First-principles data

Compound & Symmetry & Case & Functional & Remark & Work function [eV] \\
\hline
NiTi & Pnma, #62 & (010) facet, film thickness 6.1 Å & HSE06 & - & 4.35 \\
MgScZn$_3$ & Cmcm, #63 & (001) facet, film thickness 8.7 Å & OFR2 & - & 4.18 \\
TiNb2Ru3 & P4/mmm & (110) surface, 4.3 Å film & r2SCAN & - & 4.39 \\
Ti2CoCu & P4mm & (110) surface, 8.6 Å film & r2SCAN+rVV10 & doubtful & 4.25 \\
Ir2AuSi2 & I4/mmm & (101) surface, 3.5 Å film & BEEF-vdW & - & 4.67 \\
TiAuAl & I4mm, #107 & (100) facet, film thickness 8.8 Å & PBEsol & - & 3.93 \\
Ta$_4$Rh & I4/m, #87 & (110) facet, film thickness 15.1 Å & PBEsol & - & 4.12 \\
Ag$_2$GeTe$_3$ & Imm2, #44 & (010) facet, film thickness 13.1 Å & r2SCAN & - & 4.98 \\
TiCoP & Pnma, #62 & (001) facet, film thickness 13.5 Å & PBEsol & - & 3.78 \\
Ba$_3$IrC$_3$N$_3$ & P6$_3$/m, #176 & (0001) facet, film thickness 8.6 Å & LDA & - & 1.45 \\
PtAg & Pmmn, #59 & (010) facet, film thickness 4.7 Å & HSE06 & - & 5.28 \\
HfRhAs & - & thin (10-10)-oriented layer, film thickness ~11 Å, plane indexed on the ordered lattice & rev-vdW-DF2 & - & 3.88 \\
Nb$_6$WMo$_5$ & Immm, #71 & (001) facet, film thickness 20.3 Å & PBEsol & - & 4.57 \\
Mg$_3$La$_3$Pd$_2$In & P-62m, #189 & (10-10) facet, film thickness 13.0 Å & r2SCAN+SOC & - & 2.77 \\
In$_2$Te & C2/m, #12 & (110) facet, film thickness 12.4 Å & optB88-vdW & - & 4.33 \\
YZrBi & P4/nmm, #129 & (100) facet, film thickness 10.8 Å & N12 & - & 3.30 \\
Fe$_2$Pd$_5$ & C2/c, #15 & (001) facet, film thickness 7.0 Å & HSE06 & - & 4.60 \\
TiNbO4 & - & (110) film, about 7 Å thick ({100} on the underlying tetragonal axes) & TM & - & 4.34 \\
Pd$_3$In & Pmmn, #59 & (100) facet, film thickness 4.6 Å & r2SCAN+SOC & - & 4.77 \\
ScZr3In3 & P63/m & (0001) surface, 7.3 Å film & r2SCAN+rVV10 & - & 4.13 \\
YScAs & P4/nmm, #129 & (101) facet, film thickness 3.6 Å & r2SCAN & - & 3.45 \\
Hf4TiN5 & I4/m & (110) surface, 5.0 Å film & MS-B86bl & - & 2.58 \\
Pt$_4$Cu$_5$ & I4/mmm, #139 & (001) facet, film thickness 7.6 Å & GAM & - & 4.96 \\
BaNi$_2$Si & R-3m, #166 & (11-20) facet, film thickness 12.0 Å & LDA & - & 2.08 \\
NiAuSn$_6$ & R-3, #148 & (10-10) facet, film thickness 5.5 Å & TM & - & 4.25 \\
Sc4IrBi2 & I4/mcm & (101) surface, 12.3 Å film & PBEsol & - & 3.67 \\
Nb$_2$RuCo$_3$ & P6$_3$/mmc, #194 & (10-10) facet, film thickness 12.4 Å & r2SCAN & - & 4.14 \\
Sc$_5$Ru$_4$Rh & P4/mmm, #123 & (110) facet, film thickness 9.0 Å & PBEsol & - & 4.08 \\
UBiTe & P4/nmm, #129 & (100) facet, film thickness 4.3 Å & PBEsol & - & 4.29 \\
Nb$_4$GeC$_2$Sb & P-6m2, #187 & (11-20) facet, film thickness 6.5 Å & PBEsol & - & 4.07 \\
Ta$_3$Pt$_4$ & - & thin (110)-oriented layer, about 7 Å thick, with niobium in place of the outermost tantalum & HSE06 & - & 4.68 \\
TiAg & - & thin (101)-oriented layer, about 14 Å thick, with cadmium in place of the outermost silver & HSE06 & - & 4.07 \\